Calculated properties

Pb3SnTe4 [C2/m], -0.5% biaxial strain in the (001) plane | DFT-PBEsol (remark: doubtful) | conduction-band effective mass: 0.12 m0
C14H14N4O6 [P-1], at 0.5 GPa | r2SCAN+D3(BJ) | conduction-band effective mass: 4.00 m0
BiPTe$_3$ [R3m] | TASK | conduction-band effective mass: 0.23 m0
9R-BaGeO3 [R-3m] | DFT-PBEsol | conduction-band effective mass: 0.33 m0